DFT results

| crystal | system | functional | remark | result |
|---|---|---|---|---|
| GB diffusion of Zr in the Σ5 (210)[001] symmetric tilt GB of fcc Al | - | r²SCAN | this method missed its lab check | Zr–V pair migration energy along [001] (Al sites) 1.13 eV; Zr–V pair migration energy along [1-20] (Al sites) 1.36 eV; Zr interstitial(cy) migration barrier along [001] 1.50 eV |
| hydroxylated m-ZrO2(-111) (4.5 bridging OH nm⁻²) | reaction (O)2Zr(NMe2)2* + H2O → (O)2Zr(NMe2)(OH)* + HNMe2 (co-reactant's ligand exchange; following O-H* + Zr(NMe2)4 → O-Zr(NMe2)3* + HNMe2 and then O-H* + O-Zr(NMe2)3* → (O)2Zr(NMe2)2* + HNMe2; the grafted Zr is bonded to four O of the surface), in-plane supercell area 1.33 nm² | HSE06-D3(BJ)//r2SCAN+rVV10 | r2SCAN+rVV10 missed its lab check on barriers; a higher saddle may lie on the way; the path ends above the lowest product, and the step's own rise may be far lower; the saddle covers only a later part of the step | overall barrier height, largest energy difference between any state and a later, higher one, counting desorption 1.65 eV |